[DFT (r2SCAN)] cubic CaMgNi4 (space group F-43m, #216): bulk modulus = 117 GPa
[r2SCAN+rVV10] LaY3Sc4O12 (space group Pm): bulk modulus = 179 GPa
[DFT (r2SCAN)] Mg2CoH5 (space group P4/nmm): bulk modulus = 77 GPa
[r2SCAN+D4] orthorhombic ZrSe5 (space group Cmcm, #63): bulk modulus = 28 GPa
[DFT (r2SCAN)] orthorhombic Rb3PdO2 (space group Pnnm, #58): bulk modulus = 23 GPa
[DFT (r2SCAN)] tetragonal Zr3TaN2 (space group P4/nmm, #129): bulk modulus = 191 GPa
[DFT (r2SCAN)] Cu2CdSiSe3S (space group Cm): bulk modulus = 70 GPa
[DFT (r2SCAN)] cubic RhTe2 (space group Pa-3, #205): bulk modulus = 103 GPa
[DFT (r2SCAN)] HfZr4C5 (space group I4/mmm): bulk modulus = 234 GPa
[r2SCAN+rVV10] monoclinic Nd2(CN2)3 (space group C2/m, #12): bulk modulus = 102 GPa
[DFT (r2SCAN)] orthorhombic LiY2Sn6 (space group Cmmm, #65): bulk modulus = 59 GPa
[r2SCAN+U] Mg3Mn2O7 (space group Cmc21): bulk modulus = 188 GPa